Calculated properties

When the reaction AlH2(Me-amd)* → AlH2* + Me-amd* on Al-terminated Ni2Al3(10-11) (Me-amd: N,N'-dimethylacetamidinate) is calculated with rev-vdW-DF2 (remark: this method missed its lab check; the barrier may be far too high, as the path may not begin at the reactant's lowest pose; no saddle, as the path falls straight to the products), the forward barrier on the proposed reaction coordinate, measured from the adsorbed reactant is 0.57 eV and the E_a,app along the proposed path (gas-phase reactant as reference) is -2.34 eV.